* tetragonal Ca2O6RuTi in P4/mmm, No. 123, on the lattice of Sr2TiRuO6: PBE average DOS within approximately ±0.2 eV of the Fermi level 0.359 states/eV per atom, spin polarisation near the Fermi level 24.79 %